Computed values

| compound | symmetry | case | functional | result |
|---|---|---|---|---|
| TaSe2 | - | free-standing 2D crystal, -1% uniaxial strain in its plane, at right angles to a shortest lattice vector | PW91 | density of states N(E) averaged over approximately EF ± 0.2 eV 0.797 states/eV per atom |
| AgSbTe2 | R-3m | - | MACE-MPA-0 (machine-learned potential) | energy relative to the P4/mmm phase -51.02 meV atom⁻¹ |